First-principles data

We ran HSE06 hybrid DFT on the Rb(Cs) defect in Cs2NaErF6 (cesium sodium erbium fluoride) [No. 139] (sublattice concentration 1/6) (remark: not the ground state; doubtful: the cell isn't fully relaxed) and found that its computed largest energy gap near the Fermi level is 7.557 eV, its computed occupied-unoccupied gap is 7.557 eV, its M_tot per cell is 9 μ_B and its largest atomic spin magnetic moment is 2.961 μ_B.
We ran HSE06 hybrid DFT on Rh substituting for Sb (site 1 of 2) in GeSb2Te4 [R3m] (1 in 8) and found that its computed largest energy gap near the Fermi level is 0.243 eV and its computed occupied-unoccupied gap is 0.243 eV.
We ran AM05 on palmierite-type Nb2Ba3O8 and found that its computed largest energy gap near the Fermi level is 4.661 eV and its computed occupied-unoccupied gap is 4.661 eV.
We ran HSE06 hybrid DFT on the neutral Ti(Ge) defect in Ti2ZrGeO8 [No. 35] (48-atom host supercell) and found that its computed largest energy gap near the Fermi level is 3.389 eV and its computed occupied-unoccupied gap is 3.389 eV.
We ran TM on rhombohedral dibismuth triselenide and found that its computed largest energy gap near the Fermi level is 0.502 eV and its computed occupied-unoccupied gap is 0.502 eV. In the lab, it shows a band gap of 0.3 eV (298 K).
We ran SCAN on the Br(O) defect (site 1 of 3) in β-YPS [No. 12] (sublattice concentration 1/21) and found that its computed largest energy gap near the Fermi level is 4.092 eV and its computed occupied-unoccupied gap is 0.508 eV.
We ran HSE06 hybrid DFT on the neutral V(Y) defect in YAgSn2Se4 (yttrium silver tin selenide) [No. 10] (32-atom host supercell) and found that its computed largest energy gap near the Fermi level is 0.941 eV and its computed occupied-unoccupied gap is 0.000 eV.
When the neutral B(i) defect in Zn2CsBO3Cl2 [No. 155] (36-atom host supercell) is calculated with HISS (remark: doubtful), the computed largest energy gap near the Fermi level is 2.623 eV.
When Sb substituting for P in HgAsP [P3m1] (1 in 9) is calculated with HSE06+D3(BJ), the computed largest energy gap near the Fermi level is 0.324 eV and the computed occupied-unoccupied gap is 0.324 eV.
We ran HISS on the Hg(Zn) defect (site 1 of 2) in MgZn3Se4 (magnesium zinc selenide) [No. 121] (sublattice concentration 1/12) and found that its computed largest energy gap near the Fermi level is 2.880 eV and its computed occupied-unoccupied gap is 2.880 eV.
We ran HSE06 hybrid DFT on Rb4RhO5 [I4] and found that its computed largest energy gap near the Fermi level is 1.975 eV, its computed occupied-unoccupied gap is 1.975 eV and its largest atomic spin magnetic moment is 1.300 μ_B.
We ran MS-B86bl on the neutral Li(i) defect in CrZnPO5 [No. 2] (32-atom host supercell) (remark: doubtful: the moment doesn't fit the electron count, so bands are partly filled on this k-mesh) and found that its computed largest energy gap near the Fermi level is 1.887 eV and its computed occupied-unoccupied gap is 0.000 eV.